DFT results

Formula & Symmetry & Case & Functional & Remark & Result \\
\hline
CuNiAuZn & F-43m & - & DFT-PBE & - & density of states within about 0.2 eV of the Fermi level 0.441 states/eV per atom; mean Fermi velocity 7.521 10⁵ m/s \\
YbZrS2F2 & P4mm & - & DFT-PBEsol & - & density of states within about 0.2 eV of the Fermi level 0.069 states/eV per atom \\
Ta2Se5 & Cmmm & - & WC & - & density of states within about 0.2 eV of the Fermi level 0.595 states/eV per atom \\
SrAu2 & P6/mmm & -1.5% biaxial strain in the (0001) plane, other dimensions held & DFT (r2SCAN) & - & density of states within about 0.2 eV of the Fermi level 0.308 states/eV per atom; mean Fermi velocity 8.357 10⁵ m/s; energy relative to the unstrained cell 7.777 meV/atom; mean in-plane stress, positive in tension -3.312 GPa \\
In2TeS & R-3m & at 1 GPa & DFT-PBE & - & density of states within about 0.2 eV of the Fermi level 0.507 states/eV per atom; mean Fermi velocity 7.068 10⁵ m/s \\
PtAu4 & Im-3m & at the lattice parameters of PtHg4 & DFT (LDA) & doubtful & density of states within about 0.2 eV of the Fermi level 0.531 states/eV per atom \\
SnC & Pmma & - & SCAN & - & density of states within about 0.2 eV of the Fermi level 0.323 states/eV per atom \\
AuGaSSe & Pmm2 & - & DFT (LDA) & - & density of states within about 0.2 eV of the Fermi level 0.156 states/eV per atom; mean Fermi velocity 3.385 10⁵ m/s \\
Ga2B3N4As & R3m & - & PBE+D3(BJ) & - & density of states within about 0.2 eV of the Fermi level 0.135 states/eV per atom \\
ZrNbMo2Si4 & Pmmm & - & WC & - & density of states within about 0.2 eV of the Fermi level 0.570 states/eV per atom \\
PtRhAl4 & P4/mmm & uniaxial [100] strain of +3% & RPBE & - & density of states within about 0.2 eV of the Fermi level 0.417 states/eV per atom \\
ZrNbN2 & P4/mmm & uniaxial [100] strain of +1.5% & PW91 & - & density of states within about 0.2 eV of the Fermi level 0.468 states/eV per atom \\
Mn6InZnN2 & P4/mmm & at the lattice parameters of Mn6AgZnN2 & DFT (LDA) & - & density of states within about 0.2 eV of the Fermi level 0.937 states/eV per atom; spin polarisation near the Fermi level -13.79 % \\
CaHfNi4Si4 & C2/m & uniaxial [100] strain of -2% & DFT-PBE & - & density of states within about 0.2 eV of the Fermi level 0.562 states/eV per atom \\
V2Co3Cu3 & C2/m & - & DFT (r2SCAN) & - & density of states within about 0.2 eV of the Fermi level 0.604 states/eV per atom \\
ZrWC2 & P-6m2 & +2% equibiaxial strain in (0001) & DFT-PBEsol & - & density of states within about 0.2 eV of the Fermi level 0.640 states/eV per atom; mean Fermi velocity 2.963 10⁵ m/s; energy relative to the unstrained cell 16.64 meV/atom; mean in-plane stress, positive in tension 11.18 GPa \\